amorphous In45Zn32Ge23 oxide
functional: r²SCAN+rVV10
remark: a learned potential made the glass
average Born effective charge of Ge: 3.35 e
average Born effective charge of In: 3.24 e
average Born effective charge of O: -2.01 e
average Born effective charge of Zn: 2.15 e

a-Si₂₃.₈Y₁₅.₂O₄₂.₁N₁₈.₉
functional: r²SCAN+rVV10
remark: a learned potential made the glass
average Born effective charge of N: -2.41 e
average Born effective charge of O: -2.04 e
average Born effective charge of Si: 3.17 e
average Born effective charge of Y: 3.67 e

amorphous Si67B28P5 oxide
functional: r²SCAN+rVV10
remark: a learned potential made the glass
average Born effective charge of B: 2.24 e
average Born effective charge of O: -1.57 e
average Born effective charge of P: 3.42 e
average Born effective charge of Si: 3.24 e

a-Hf₂₁.₆Al₁₉.₉O₂₉.₂N₂₉.₂
functional: r²SCAN+rVV10
remark: a learned potential made the glass
average Born effective charge of Al: 2.83 e
average Born effective charge of Hf: 4.67 e
average Born effective charge of N: -2.91 e
average Born effective charge of O: -2.43 e

a-Si₂₅.₂B₇.₅Ca₂.₈O₆₄.₅
functional: r²SCAN+rVV10
remark: a learned potential made the glass; the cells have voids
average Born effective charge of B: 2.16 e
average Born effective charge of Ca: 2.29 e
average Born effective charge of O: -1.61 e
average Born effective charge of Si: 3.21 e

a-Al₁₇.₂Zn₁₄.₆In₁₁.₂O₅₇.₁
functional: r²SCAN+rVV10
remark: a learned potential made the glass
average Born effective charge of Al: 2.76 e
average Born effective charge of In: 3.15 e
average Born effective charge of O: -1.99 e
average Born effective charge of Zn: 2.11 e

a-ITO (In:Sn = 88:12)
functional: r²SCAN+rVV10
remark: a learned potential made the glass
average Born effective charge of In: 3.26 e
average Born effective charge of O: -2.15 e
average Born effective charge of Sn: 4.04 e

amorphous germanium-sulfur (15 at.% Ge and 85 at.% S)
functional: r²SCAN+rVV10
remark: a learned potential made the glass
average Born effective charge of Ge: 2.37 e
average Born effective charge of S: -0.42 e

a-Si₁₉.₃B₇.₂Zn₇.₂K₆.₄O₅₉.₈
functional: r²SCAN+rVV10
remark: a learned potential made the glass; the cells have voids
average Born effective charge of B: 2.05 e
average Born effective charge of K: 1.19 e
average Born effective charge of O: -1.60 e
average Born effective charge of Si: 3.10 e
average Born effective charge of Zn: 1.90 e

a-Hf₃₀.₇La₃.₈O₆₂.₂N₃.₃
functional: r²SCAN+rVV10
remark: a learned potential made the glass
average Born effective charge of Hf: 4.93 e
average Born effective charge of La: 4.33 e
average Born effective charge of N: -3.05 e
average Born effective charge of O: -2.53 e

amorphous Hf84Al16 oxide
functional: r²SCAN+rVV10
remark: a learned potential made the glass
average Born effective charge of Al: 3.07 e
average Born effective charge of Hf: 4.92 e
average Born effective charge of O: -2.40 e

amorphous germanium-arsenic-selenium (30 at.% Ge, 25 at.% As and 45 at.% Se)
functional: r²SCAN+rVV10
remark: a learned potential made the glass
average Born effective charge of As: 0.15 e
average Born effective charge of Ge: 2.12 e
average Born effective charge of Se: -1.55 e

amorphous Zr54Hf27Al19 oxide
functional: r²SCAN+rVV10
remark: a learned potential made the glass
average Born effective charge of Al: 3.07 e
average Born effective charge of Hf: 4.93 e
average Born effective charge of O: -2.44 e
average Born effective charge of Zr: 5.08 e

a-Al₂₁.₉Mg₉.₇Si₆.₉B₂O₅₉.₄
functional: r²SCAN+rVV10
remark: a learned potential made the glass
average Born effective charge of Al: 2.70 e
average Born effective charge of B: 2.08 e
average Born effective charge of Mg: 2.04 e
average Born effective charge of O: -1.75 e
average Born effective charge of Si: 3.08 e

a-Si₀.₄₃₇N₀.₅₆₃:H (5 at.% H, density 2.8 g/cm³)
functional: r²SCAN+rVV10
remark: a learned potential made the glass
average Born effective charge of H: 0.14 e
average Born effective charge of N: -2.48 e
average Born effective charge of Si: 3.20 e

a-Si₃₆.₇B₃.₂O₂₄N₃₆.₁
functional: r²SCAN+rVV10
remark: a learned potential made the glass
average Born effective charge of B: 2.04 e
average Born effective charge of N: -2.24 e
average Born effective charge of O: -1.88 e
average Born effective charge of Si: 3.26 e

amorphous antimony-selenium-sulfur (15 at.% Sb, 51 at.% Se and 34 at.% S)
functional: r²SCAN+rVV10
remark: a learned potential made the glass
average Born effective charge of S: -0.69 e
average Born effective charge of Sb: 2.97 e
average Born effective charge of Se: -0.35 e

a-Ti₂₇.₆Bi₆.₉O₆₅.₅
functional: r²SCAN+rVV10
remark: a learned potential made the glass
average Born effective charge of Bi: 4.74 e
average Born effective charge of O: -2.71 e
average Born effective charge of Ti: 5.25 e

a-Al₂₀.₂Ge₁₃.₇Sr₄.₂O₆₁.₉
functional: r²SCAN+rVV10
remark: a learned potential made the glass
average Born effective charge of Al: 2.76 e
average Born effective charge of Ge: 3.31 e
average Born effective charge of O: -1.80 e
average Born effective charge of Sr: 2.52 e

a-Si₂₄.₆B₈.₂Mg₆.₂O₄₇.₆N₁₃.₄
functional: r²SCAN+rVV10
remark: a learned potential made the glass
average Born effective charge of B: 2.02 e
average Born effective charge of Mg: 2.07 e
average Born effective charge of N: -1.97 e
average Born effective charge of O: -1.72 e
average Born effective charge of Si: 3.21 e

amorphous As50P9Sb9S32
functional: r²SCAN+rVV10
remark: a learned potential made the glass
average Born effective charge of As: 0.46 e
average Born effective charge of P: 1.18 e
average Born effective charge of S: -1.84 e
average Born effective charge of Sb: 2.84 e

amorphous arsenic-antimony-selenium (24 at.% As, 7 at.% Sb and 69 at.% Se)
functional: r²SCAN+rVV10
remark: a learned potential made the glass
average Born effective charge of As: 1.86 e
average Born effective charge of Sb: 2.75 e
average Born effective charge of Se: -0.93 e

amorphous silicon-arsenic-selenium (25 at.% Si, 5 at.% As and 70 at.% Se)
functional: r²SCAN+rVV10
remark: a learned potential made the glass
average Born effective charge of As: 1.65 e
average Born effective charge of Se: -0.91 e
average Born effective charge of Si: 2.23 e

a-Bi₁₃.₁Ta₁₁.₁Hf₉.₄O₆₆.₃
functional: r²SCAN+rVV10
remark: a learned potential made the glass
average Born effective charge of Bi: 4.31 e
average Born effective charge of Hf: 5.17 e
average Born effective charge of O: -2.57 e
average Born effective charge of Ta: 5.89 e

amorphous Si30Ge12Te58
functional: r²SCAN+rVV10
remark: a learned potential made the glass
average Born effective charge of Ge: 1.57 e
average Born effective charge of Si: 1.40 e
average Born effective charge of Te: -1.12 e

amorphous Si71Zr20B9 oxide
functional: r²SCAN+rVV10
remark: a learned potential made the glass
average Born effective charge of B: 2.21 e
average Born effective charge of O: -1.75 e
average Born effective charge of Si: 3.32 e
average Born effective charge of Zr: 4.40 e

a-Ta₂₆.₈Si₂O₇₁.₁
functional: r²SCAN+rVV10
remark: a learned potential made the glass
average Born effective charge of O: -2.42 e
average Born effective charge of Si: 4.20 e
average Born effective charge of Ta: 6.10 e

amorphous silicon-selenium-sulfur (21 at.% Si, 21 at.% Se and 58 at.% S)
functional: r²SCAN+rVV10
remark: a learned potential made the glass
average Born effective charge of S: -0.78 e
average Born effective charge of Se: -0.16 e
average Born effective charge of Si: 2.35 e

amorphous La53Te47 oxide
functional: r²SCAN+rVV10
remark: a learned potential made the glass
average Born effective charge of La: 4.21 e
average Born effective charge of O: -2.24 e
average Born effective charge of Te: 3.53 e

a-Ta₁₇.₉Hf₅.₅Zr₅.₅Si₁.₅O₆₉.₇
functional: r²SCAN+rVV10
remark: a learned potential made the glass
average Born effective charge of Hf: 5.25 e
average Born effective charge of O: -2.44 e
average Born effective charge of Si: 3.84 e
average Born effective charge of Ta: 5.94 e
average Born effective charge of Zr: 5.36 e

amorphous Al57Si33Y10 oxide
functional: r²SCAN+rVV10
remark: a learned potential made the glass
average Born effective charge of Al: 2.76 e
average Born effective charge of O: -1.79 e
average Born effective charge of Si: 3.17 e
average Born effective charge of Y: 3.57 e

a-Nb₁₅.₇Ti₁₅.₁O₆₉.₃
functional: r²SCAN+rVV10
remark: a learned potential made the glass
average Born effective charge of Nb: 6.56 e
average Born effective charge of O: -2.66 e
average Born effective charge of Ti: 5.38 e